Computed values

tetragonal Sr$_2$AlBiO$_6$ (I4/m); PBEsol; E$_f$ -2.34 eV/atom